rutile TiO2 (No. 136), osmium atom occupying a titanium lattice site, charge +1, spin 3/2, about D2h symmetry, nucleus: Ti with 6 O at 1.93 to 2.00 Å, 3.59 Å from the atom with the most spin, mean of 4 alike by r2SCAN on HSE06 geometries -> net spin on the atom (in its Voronoi cell) 0.018 electrons
GaN (No. 186), ordered alloy with Sc substituting for 1 of 8 Ga atoms, wurtzite, charge-neutral Ga7ScN8 supercell, space group P3m1, uniaxial tension along [0001], other stress components relaxed by DFT-r2SCAN -> strain energy (at 1% tensile strain) 1.0 meV/atom, strain energy (at 2.5% tensile strain) 6.6 meV/atom, strain energy (at 5% tensile strain) 26.3 meV/atom, strain energy (at 7.5% tensile strain) 58.1 meV/atom, strain energy (at 10% tensile strain) 100.6 meV/atom, strain energy (at 12.5% tensile strain) 150.8 meV/atom
Ru substituting for Al at the coincidence interface of Al-terminated θ-CuAl2(001) with Ti(0001), 1.08 nm² of interface per solute atom, supercell with 3:15 surface cells, rotation angle 15°, in-plane strains in Ti of 0.1% and -3.6% by DFT-r2SCAN (remark: not checked against measurements; an idealized interface, with no sites tried inside the Ti; the partner has distorted; the host has moments that may be an artifact; the interface was relaxed in a higher electronic state; the conductor would break within itself first; the fracture surfaces are metastable) -> free-surface segregation energy from a substitutional site in bulk CuAl2 (negative if bound) (solute on the CuAl2 fracture surface) -0.32 eV
CHC(O)CCO* on Ir(100) by rev-vdW-DF2 -> shortest bond from adsorbate C to surface Ir 2.04 Å, C-H bond length within the adsorbate 1.10 Å, longest C-C bond length within the adsorbate 1.52 Å, longest C-O bond length within the adsorbate 1.21 Å
rock salt ZnO with Se on 2.08% of the anion sites, no external stress, supercell composition Zn48O47Se by DFT-r2SCAN (remark: the same calculation in r2SCAN+rVV10 missed its lab check) -> energy relative to the wurtzite phase 237.3 meV per formula unit
amorphous Ga2O3, O atom (of a hydroxyl; neighbours Ga at 1.90 Å (which has 5 O), Ga at 2.10 Å (6 O); H at 0.973 Å; 0.97 Å from the defect) at interstitial H (charge +1; as a hydroxyl; nearest metals Ga at 2.3 Å, Ga at 2.6 Å, Ga at 2.7 Å, Ga at 2.7 Å and Ga at 2.9 Å) by DFT-r2SCAN (remark: not checked against measurements; a learned potential made the glass; without the cell's charged background, about 0.2 eV higher per unit of positive charge; with the core hole its sign may differ) -> initial-state O 1s binding-energy shift (relative to its element's mean in the defect-free film) 0.80 eV, initial-state O 1s binding-energy shift (relative to the same atom without the defect) 1.53 eV
molybdenite (MoS2) (No. 194), rhodium atom occupying a molybdenum lattice site by DFT-HSE06 (remark: less sure for a partly filled d or f shell) -> transition level below conduction band (0/-1) 0.68 eV
bare Ta(110) facet, reaction BH3 → BH2* + H* (dissociative adsorption), cell cross-section 1.23 nm² parallel to the surface by RPBE//r2SCAN+rVV10 (remark: r2SCAN+rVV10 missed its lab check on barriers) -> activation barrier (from the adsorbed state) 0.07 eV, transition-state energy (relative to the separated reactants) -2.26 eV, reverse barrier 0.51 eV
amorphous mixed oxide of indium, gallium and zinc in the atomic proportions 1:4:1, O atom (bonded to 2 In and 2 Ga; 3.02 Å from the defect) at an O vacancy holding one H (charge +1; as H on metal; the missing O was bonded to 1 In, 2 Ga and 1 Zn; nearest metals Ga at 1.8 Å, In at 2.3 Å, Ga at 2.8 Å, Zn at 2.9 Å and Zn at 3.2 Å) by DFT-r2SCAN (remark: not checked against measurements; a learned potential made the glass; without the cell's charged background, about 0.2 eV higher per unit of positive charge; with the core hole its sign may differ) -> initial-state O 1s binding-energy shift (relative to its element's mean in the defect-free film) -0.01 eV, initial-state O 1s binding-energy shift (relative to the same atom without the defect) 0.14 eV
amorphous mixed oxide of indium, gallium and zinc in the atomic proportions 1:3:6, O atom (neighbours Zn at 2.04 Å (which has 4 O), Ga at 2.07 Å (5 O), In at 2.17 Å (5 O), In at 2.24 Å (6 O)), pristine structure from quench run 6 by LAK ΔSCF on r2SCAN geometries (remark: not checked against measurements; a learned potential made the glass) -> core-level O 1s binding-energy shift (relative to its element's mean in the defect-free film) -0.27 eV
the Σ11 (332)[1-10] symmetric tilt grain boundary in bcc Mo, pulled along its normal at 0 K with the lateral lattice held, 38-site bicrystal 4.5 Å across at its narrowest with boundaries 13 Å apart, 450 eV cutoff by DFT-PBEsol (remark: not checked against measurements; usually a few % past an instability) -> ideal tensile strength (the highest normal stress) 29.7 GPa
Ni(iPr-dad)2 adsorbed on Ni(111), iPr-dad: 1,4-diisopropyl-1,4-diazabutadiene by detailed balance with unit sticking on r2SCAN+rVV10//rev-vdW-DF2 (remark: the same calculation in rev-vdW-DF2 missed its lab check on binding energies) -> log10 of the desorption rate constant in s⁻¹ (200 °C) -17.2, log10 of the desorption rate constant in s⁻¹ (300 °C) -10.4, log10 of the desorption rate constant in s⁻¹ (400 °C) -5.6
elementary step N2O* ⟶ N2* + O* on a Ru(0001) surface precovered with 2,4-dimethylpentadienyl (C7H11) at 1.3 nm⁻², 1.59 nm² cell, dmpd: 2,4-dimethylpentadienyl by optB88-vdW//rev-vdW-DF2 (remark: not checked against measurements) -> reaction energy (each species adsorbed separately) -2.57 eV
EtOH adsorbed on bare tetragonal W2N(001), of the β-Mo2N type, adsorbed without dissociation, 0.68/nm² by rev-vdW-DF2 (remark: the same calculation in r2SCAN+rVV10 missed its lab check; the surface is metastable, as it has a lower form) -> adsorption energy (negative if bound) -1.19 eV
gaseous SiMe(NH2)2, name: diamido(methyl)silicon by binary-encounter-Bethe (BEB) theory on G0W0 levels//ωB97X-D3(BJ) (remark: not checked against measurements) -> electron-impact ionization rate coefficient (Maxwellian electrons, kT = 2 eV) 7.3e-16 m³/s, electron-impact ionization rate coefficient (Maxwellian electrons, kT = 3 eV) 4.1e-15 m³/s, electron-impact ionization rate coefficient (Maxwellian electrons, kT = 5 eV) 2.1e-14 m³/s, electron-impact ionization rate coefficient (Maxwellian electrons, kT = 10 eV) 9.7e-14 m³/s
InGaZnO4 (R3m) with [Ta_Zn] = 7.7×10²⁰ cm⁻³ (6.25% of all Zn sites), ordered uncharged dopants of point symmetry m, crystal with separate gallium and zinc layers, r2SCAN-optimized lattice of the undoped material, spin-orbit effects ignored by LAK on r2SCAN geometries (remark: not checked against measurements) -> computed band gap of the undoped host 1.978 eV